1. monoclinic HfO2 (P21/c), Sn on Hf's site next to interstitial Cu, charge 0, spin 1/2, about C1 symmetry: r2SCAN on HSE06 geometries (remark: this charge is never the stable one) net spin on all the Cu atoms 0.10 electrons, net spin on all the Hf atoms 0.07 electrons, net spin on all the O atoms 0.50 electrons, net spin on all the Sn atoms 0.33 electrons